We ran DFT-r2SCAN on a C vacancy near the interface of SiO2 on 4H-SiC(11-20) (2.2 Å into the 4H-SiC from interface 2, at a site bonded to 4 Si) (remark: one site in one model; one charge is only metastable; the defect moves or rebonds away from this site; a charge may be bound only by the small cell; the same calculation in HSE06 missed its lab check) and found that its transition level above valence band of 4H-SiC (0/-1) is 3.04 eV and its transition level above valence band of 4H-SiC (-1/-2) is 2.69 eV.